[r2SCAN meta-GGA] GaAuTi (space group F4̄3m, no. 216): shear modulus = 51.7 GPa, Young's modulus = 137 GPa, Poisson ratio = 0.33, density = 9.44 g/cm³, hydrostatic bulk modulus = 132 GPa, universal anisotropy index = 0.96
[r2SCAN meta-GGA] Zn₈Ru (space group I4/mmm, no. 139): shear modulus = 38.6 GPa, Young's modulus = 104 GPa, Poisson ratio = 0.35, density = 8.36 g/cm³, hydrostatic bulk modulus = 117 GPa, universal anisotropy index = 1.8
[r2SCAN meta-GGA] Ga₇PdLa₂ (space group P4mm, no. 99): shear modulus = 36.8 GPa, Young's modulus = 96.1 GPa, Poisson ratio = 0.31, density = 7.19 g/cm³, hydrostatic bulk modulus = 82.0 GPa, universal anisotropy index = 0.23
[r2SCAN+U+rVV10] TiSe2O5 (space group C2/c): shear modulus = 29.2 GPa, Young's modulus = 72.1 GPa, Poisson ratio = 0.23, density = 4.28 g/cm³, hydrostatic bulk modulus = 34.1 GPa, universal anisotropy index = 7.8